Simulation summary

According to r2SCAN+D3(BJ), SnVS4 in P2/m has a formation energy of -0.8 eV per atom.
According to PET-OMAD-S+D3(BJ) (machine-learned potential), tetragonal ordered Cd0.2Mg0.8O in I-4m2 (+6.75% shear deformation between [001] and [100]) has an energy relative to the unstrained cell of 9.834 meV/atom and a shear stress of 3.829 GPa.